| crystal | space group | system | functional | remark | result |
|---|---|---|---|---|---|
| amorphous In-Ga-Zn oxide (In:Ga:Zn = 2:1:2) | - | hydroxyl's O at interstitial H (charge -1; with two electrons trapped on metals) | r2SCAN ΔSCF | a learned potential made the glass; most sites may ionize in a larger cell; some sites aren't minima in HSE06; most sites include a lasting rearrangement of the glass; most sites are probably less stable than at charge +1 | 1σ spread of the O 1s core-level binding-energy shift over 30 sites 0.44 eV |
| β-Si3N4(0001) with 6.0 OH and 6.0 NH per nm² | - | band of the antisymmetric Si-N stretch of NH bonded to two Si (mixed with the Si-O stretch of OH bonded to Si; bend of OH bonded to Si; 11 modes per cell), 1.5 nm² cell | r2SCAN+rVV10 | - | d$_{avg}$ of the bonds involved in the stretching mode 1.717 angstrom; bond-parallel Cartesian force constant k$_∥$ between the two bonded atoms 19.5 eV/Å²; band composition (share of the assigned motion) 40 % |
| O(2×1)/Mo(110) with threefold-hollow adsorption at θ_O = 0.5 | - | W atom (in Cl4W; bonded to 4 Cl, and to 2 O of the surface) of reacted WCl5 (split into Cl4W (on Mo and O) and Cl (on Mo)), coverage 0.89 per nm² | PBEsol ΔSCF on r2SCAN+rVV10 geometries | its lab check passed, but had no case like this; its calibration, in a metal, may not carry over; other products may be lower; about the mean of a spin-split line; less sure for a transition metal in a compound | BE(W 4f7/2) relative to the Fermi edge with single-line experimental calibration 32.79 eV |
| the aqueous equilibrium [Sn(CH3N5)(OH)(H2O)2]⁺ + CH2N5⁻ ⇌ [Sn(CH2N5)(CH3N5)(OH)] + 2 H2O | - | ligand, in any protonation state: 5-aminotetrazolate | PBE0-D3(BJ)/SMD//B3LYP-D4 with 12 explicit outer waters | the same calculation in ωB97M-V/SMD missed its lab check; the method's mean absolute error on like measurements is 3.3 log units | decadic logarithm of the complexation constant at 25 °C 6.2 |
| amorphous In-Zn oxide (In:Zn = 1:5) | - | O atom (bonded to 4 Zn; 3.04 Å from the defect) at an O vacancy (charge 0; the missing O was bonded to 2 In and 2 Zn; nearest metals Zn at 1.7 Å, In at 1.9 Å, In at 2.3 Å, Zn at 2.3 Å and Zn at 2.9 Å) | r²SCAN | such values missed their lab check; a learned potential made the glass; it may ionize in a larger cell | nuclear quadrupole coupling constant C_Q of ¹⁷O 5.28 MHz; η$_Q$ 0.33 |
| 4H-silicon carbide | - | O-Mg pair (O$_{\mathrm{i}}$–Mg$_{\mathrm{Si}}$), 4H polytype, charge -1, spin 1/2, on the quasi-cubic site of Si, about Cs symmetry, nucleus: C with 3 Si at 1.82 to 1.84 Å and 1 Mg at 2.07 Å, 3.17 Å from the atom with the most spin | r2SCAN on HSE06 geometries | in a test radical the isotropic part was over 25% off the all-electron value | ¹³C Fermi contact term a 30.6 MHz; dipolar ¹³C hyperfine coupling constant T (A∥ = a$_{iso}$ + 2T) 6.22 MHz |
| Si-terminated fluorite CoSi2(111) / 7 atomic planes of N-terminated rock-salt TaN(111) / Si-terminated fluorite CoSi2(111) junction | - | listed from the bottom up, matched at 9:13:9 surface cells, strained by up to 0.4%, each crystal's close-packed rows turned from the last one's by 14° then 14°, the two leads aligned | r²SCAN | this method missed its lab check; an idealized interface; a layer is distorted or partly rebuilt; counted to the lower form of the bare face | W$_{ad}$ at the lower CoSi$_2$/TaN interface 1.06 J/m^2; work of adhesion at the upper TaN/CoSi$_2$ interface 0.92 J/m^2 |
| H$_2$O$_2$-mediated oxidation of the Ge–Ge bond of Ge(GeH$_3$)(SiH$_3$)(OH)-GeH$_3$ (a molecular model of SiGe) in water | - | 3 further explicit waters, etchant at 1 mol/L, one-step oxidation | PBE0-D3(BJ)/SMD//B3LYP-D4 | this method missed its lab check; the change with temperature is unreliable; another saddle is lower in this method; a lower path may exist; ωB97M-V's barriers for Ge and SiGe are far above those from measured etch rates | log10 of the per-bond transition state theory rate in s⁻¹ at 80 °C in 1 M etchant -9.5 |
| dissociation of adsorbed CH$_3$CH(CH$_3$)OH into CH$_3$C(CH$_3$)OH* and H* on Ru(0001) bearing 1.3 hexafluoroacetylacetonate per nm² | - | 1.59 nm² cell, hfac: hexafluoroacetylacetonate | harmonic transition-state theory on RPBE//rev-vdW-DF2 | any barrier to entering the layer is left out; may be too fast, as any rise to the separated fragments isn't counted | log10 of the reactive sticking coefficient at 300 °C, neglecting site blocking by the layer -12.8 |
| cubic ScAl | Pm$\bar{3}$m | antisite disorder, long-range order parameter 0.00, where 1 is ordered and 0 random, begun with parallel moments, atoms at rest, averaged over directions, two spin channels in parallel | r2SCAN + Kubo-Greenwood on PBEsol geometries | not checked against measurements; spin mixing could raise it; the lattice partly rebuilt itself on relaxing; a cell changed shape, which a film might not allow; this functional tends to overestimate metals' moments; relaxed without spin | electrical resistivity in the T → 0 limit 181 μΩ cm |
| hexagonal lanthanum oxide | - | Sb atom occupying a La lattice site (Sb$_{\mathrm{La}}$), net spin 1 μB at charge -1 and 0 μB at charge -2, in a metastable form at charge -1 | HISS | one charge is never the lowest (negative U); such values missed their lab check | Franck–Condon shift d$_{FC}$ in charge state -1, from the geometry of charge state -2 1.04 eV; Huang–Rhys factor on the q = -1 potential energy surface, starting from the q = -2 structure 40; ħω_eff, charge state q = -1, along the -1/-2 configuration coordinate 21 meV; Franck–Condon shift d$_{FC}$ in charge state -2, from the geometry of charge state -1 1.16 eV; Huang–Rhys factor on the q = -2 potential energy surface, starting from the q = -1 structure 41; ħω_eff, charge state q = -2, along the -1/-2 configuration coordinate 24 meV |
| unpassivated Ta(110) surface | - | reaction SiH2Cl* → SiH2* + Cl* (further dissociation; following SiH2Cl2 → SiH2Cl* + Cl*; the grafted Si is bonded to three Ta of the surface), 1.23 nm² cell | r2SCAN+rVV10 | - | R(Si-Cl) in the transition-state geometry, bond broken 2.13 angstrom; lower bound on ν$_{imag}$ at the transition state 202 1/cm |